DFT results

Crystal & Space group & System & experiment & Functional & Remark & WF [eV] \\
\hline
HfS$_2$TaTe$_2$ & - & neutral missing Te atom in a sheet, 36-atom cell & - & DFT (PBE) & - & 4.6 \\
rhombohedral Bi & R$\bar{3}$m, No. 166 & (0001)-oriented surface, film thickness 7.8 Å & Bi (R-3m): work function 4.4 eV (average over several experimental determinations) & r2SCAN+D4 & doubtful & 4.2 \\